First-principles data

Formula; Space group; Method; Result
RaTiTeO6; P-31c; DFT (r2SCAN); "field gradient Vzz (Ra) -26.1 ×10²¹ V/m²; field gradient's asymmetry (Ra) 0.00; field gradient Vzz (Ti) 0.93 ×10²¹ V/m²; field gradient's asymmetry (Ti) 0.00; quadrupole coupling size (Ti) 5.55 MHz; highest NQR line (Ti) 1.19 MHz"
LaGeO₃Cl; C2/m; DFT (r2SCAN); "field gradient Vzz (La) -13.2 ×10²¹ V/m²; field gradient's asymmetry (La) 0.35; quadrupole coupling size (La) 65.9 MHz; highest NQR line (La) 13.9 MHz; field gradient Vzz (Ge) 13.0 ×10²¹ V/m²; field gradient's asymmetry (Ge) 0.22"
GaPO₂S₂; C2; DFT (r2SCAN); "field gradient Vzz (Ga) -5.61 ×10²¹ V/m²; field gradient's asymmetry (Ga) 0.93; quadrupole coupling size (Ga) 23.2 MHz; highest NQR line (Ga) 13.2 MHz; field gradient Vzz (P) 1.18 ×10²¹ V/m²; field gradient's asymmetry (P) 0.17"
YScCr₂O₆; R3; r2SCAN+U; "field gradient Vzz (Y) 11.4 ×10²¹ V/m²; field gradient's asymmetry (Y) 0.00; field gradient Vzz (Sc) 3.57 ×10²¹ V/m²; field gradient's asymmetry (Sc) 0.00; quadrupole coupling size (Sc) 19.0 MHz; highest NQR line (Sc) 4.07 MHz"
KGeF₃; P2₁/m; r2SCAN+rVV10; "field gradient Vzz (K) 1.43 ×10²¹ V/m²; field gradient's asymmetry (K) 0.59; quadrupole coupling size (K) 2.08 MHz; highest NQR line (K) 1.10 MHz; field gradient Vzz (Ge) -19.7 ×10²¹ V/m²; field gradient's asymmetry (Ge) 0.03"
EuIrGa₂; Cmcm; DFT (r2SCAN); "field gradient Vzz (Eu) -13.7 ×10²¹ V/m²; field gradient's asymmetry (Eu) 0.79; quadrupole coupling size (Eu) 298 MHz; highest NQR line (Eu) 81.7 MHz; field gradient Vzz (Ga) 7.57 ×10²¹ V/m²; field gradient's asymmetry (Ga) 0.04"
La₃Ir₇Cu₂; R-3m; DFT (r2SCAN); "field gradient Vzz (Cu) -4.86 ×10²¹ V/m²; field gradient's asymmetry (Cu) 0.00; quadrupole coupling size (Cu) 25.9 MHz; highest NQR line (Cu) 12.9 MHz"
ScAgAu₂; Pmmn; DFT (r2SCAN); "field gradient Vzz (Sc) -0.44 ×10²¹ V/m²; field gradient's asymmetry (Sc) 0.93; quadrupole coupling size (Sc) 2.35 MHz; highest NQR line (Sc) 0.458 MHz; field gradient Vzz (Ag) -2.66 ×10²¹ V/m²; field gradient's asymmetry (Ag) 0.94"
ScAu; Cmcm; DFT (r2SCAN); "field gradient Vzz (Sc) 0.73 ×10²¹ V/m²; field gradient's asymmetry (Sc) 0.14; quadrupole coupling size (Sc) 3.86 MHz; highest NQR line (Sc) 0.825 MHz"
Hf2TaInC2; P63/mmc; DFT (r2SCAN); "field gradient Vzz (C) 0.27 ×10²¹ V/m²; field gradient's asymmetry (C) 0.00"
ordered Ba₀.₅Sr₀.₅Pd₂Ge; P-6m2; DFT (r2SCAN); "field gradient Vzz (Ba) -17.6 ×10²¹ V/m²; field gradient's asymmetry (Ba) 0.00; quadrupole coupling size (Ba) 100 MHz; highest NQR line (Ba) 50.1 MHz; field gradient Vzz (Sr) -7.03 ×10²¹ V/m²; field gradient's asymmetry (Sr) 0.00"
Tl2BiAsTe4; P2/m; r2SCAN+rVV10; "field gradient Vzz (Bi) 3.48 ×10²¹ V/m²; field gradient's asymmetry (Bi) 0.19; quadrupole coupling size (Bi) 35.5 MHz; highest NQR line (Bi) 5.90 MHz; field gradient Vzz (As) -1.92 ×10²¹ V/m²; field gradient's asymmetry (As) 0.84"
Cu6Au8Ga; R-3; DFT (r2SCAN); "field gradient Vzz (Cu) 2.44 ×10²¹ V/m²; field gradient's asymmetry (Cu) 0.16; quadrupole coupling size (Cu) 13.0 MHz; highest NQR line (Cu) 6.52 MHz; field gradient Vzz (Ga) 10.3 ×10²¹ V/m²; field gradient's asymmetry (Ga) 0.00"
Nb4Al2CN; P-3m1; DFT (r2SCAN); "field gradient Vzz (N) -0.71 ×10²¹ V/m²; field gradient's asymmetry (N) 0.00; quadrupole coupling size (N) 0.348 MHz; highest NQR line (N) 0.261 MHz"
Rh₃In₃Ga; R-3m; DFT (r2SCAN); "field gradient Vzz (Rh) 2.66 ×10²¹ V/m²; field gradient's asymmetry (Rh) 0.71; field gradient Vzz (In) 16.1 ×10²¹ V/m²; field gradient's asymmetry (In) 0.31; quadrupole coupling size (In) 301 MHz; highest NQR line (In) 49.8 MHz"
Mg3CoAl3Si2; P-62m; DFT (r2SCAN); "field gradient Vzz (Mg) -0.97 ×10²¹ V/m²; field gradient's asymmetry (Mg) 0.50; quadrupole coupling size (Mg) 4.66 MHz; highest NQR line (Mg) 1.34 MHz; field gradient Vzz (Co) 5.11 ×10²¹ V/m²; field gradient's asymmetry (Co) 0.00"
Ag₆SiF₁₂; R-3; DFT (r2SCAN); "field gradient Vzz (Ag) 3.10 ×10²¹ V/m²; field gradient's asymmetry (Ag) 0.34; field gradient Vzz (Si) 0.13 ×10²¹ V/m²; field gradient's asymmetry (Si) 0.00"
Ba2PbTeO6; C2/m; DFT (r2SCAN); "field gradient Vzz (Ba) -5.44 ×10²¹ V/m²; field gradient's asymmetry (Ba) 0.84; quadrupole coupling size (Ba) 31.1 MHz; highest NQR line (Ba) 17.2 MHz; field gradient Vzz (Pb) -1.49 ×10²¹ V/m²; field gradient's asymmetry (Pb) 0.86"
W₂CrAl; Immm; DFT (r2SCAN); "field gradient Vzz (Al) -1.01 ×10²¹ V/m²; field gradient's asymmetry (Al) 0.77; quadrupole coupling size (Al) 3.59 MHz; highest NQR line (Al) 0.988 MHz"
Ta3Nb2Al; Cmmm; DFT (r2SCAN); "field gradient Vzz (Nb) -3.37 ×10²¹ V/m²; field gradient's asymmetry (Nb) 0.44; quadrupole coupling size (Nb) 26.0 MHz; highest NQR line (Nb) 4.27 MHz; field gradient Vzz (Al) 0.76 ×10²¹ V/m²; field gradient's asymmetry (Al) 0.86"
PdTeBrCl; P-1; r2SCAN+rVV10; "field gradient Vzz (Te) 58.4 ×10²¹ V/m²; field gradient's asymmetry (Te) 0.26; field gradient Vzz (Br) -17.9 ×10²¹ V/m²; field gradient's asymmetry (Br) 0.66; quadrupole coupling size (Br) 134 MHz; highest NQR line (Br) 71.6 MHz"
La₂Ru₂Cu; Immm; DFT (r2SCAN); "field gradient Vzz (La) 7.79 ×10²¹ V/m²; field gradient's asymmetry (La) 0.79; quadrupole coupling size (La) 38.8 MHz; highest NQR line (La) 7.77 MHz; field gradient Vzz (Ru) 6.48 ×10²¹ V/m²; field gradient's asymmetry (Ru) 0.98"
CaPt₂GaGe; P4/nmm; DFT (r2SCAN); "field gradient Vzz (Ca) 1.13 ×10²¹ V/m²; field gradient's asymmetry (Ca) 0.00; quadrupole coupling size (Ca) 1.12 MHz; highest NQR line (Ca) 0.239 MHz; field gradient Vzz (Ga) -3.25 ×10²¹ V/m²; field gradient's asymmetry (Ga) 0.00"
Ba2Sr3Mg2; Cmmm; DFT (r2SCAN); "field gradient Vzz (Ba) 1.39 ×10²¹ V/m²; field gradient's asymmetry (Ba) 0.58; quadrupole coupling size (Ba) 7.91 MHz; highest NQR line (Ba) 4.17 MHz; field gradient Vzz (Mg) 0.24 ×10²¹ V/m²; field gradient's asymmetry (Mg) 0.27"